First-principles data

Within r2SCAN+U, TiLuO3 perovskite is found to have a net spin moment of 0.2 μB/atom.
wurtzite LiF was studied in r2SCAN, where its net spin moment equals 0.0 μB/atom.
BiPb2TlSe4 in No. 166 was studied in HSE06+D3, where its net spin moment equals 0.0 μB/atom.
Within r2SCAN, HfZrO4 in P4/nbm is found to have a net spin moment of 0.0 μB/atom.
Within r2SCAN+D4, Mo7NbAsSe in No. 99 is found to have a net spin moment of 0.0 μB/atom.
Within r2SCAN, Ni3InGa2 in P-6m2 is found to have a net spin moment of 0.0 μB/atom.
Nb4Ti in No. 87 was studied in r2SCAN, where its net spin moment equals 0.0 μB/atom.
BeZnGe2N4 in No. 82 was studied in r2SCAN, where its net spin moment equals 0.0 μB/atom.